compound, case, theory, remark, segregation energy from its most stable site in bulk W (negative if bound) [eV]
interstitial oxygen at the asymmetric Σ27 grain boundary (1 4̄ 1)/(1̄1 4̄ 5) in body-centred cubic tungsten (35.4° misorientation), "site ranked 12 of 88 from the most stable by a learned potential, 0.78 solute atoms per nm²", PBEsol, not checked against measurements, -2.42